Computed values

At the r2SCAN+rVV10 level, niobium cluster containing 2 atoms, supported on aluminum(111) (lowest-energy 2D structure, lying flat) shows a minimum Nb-Nb interatomic distance in the cluster of 2.30 angstrom, a shortest bond length to surface Al of 2.58 angstrom, a Hirshfeld-partitioned net spin moment on the supported cluster of 0.0 Bohr magnetons and a cluster–support adhesion energy, E_adh (gas-phase cluster fixed in the adsorbed geometry as reference, positive for binding) of 6.26 eV.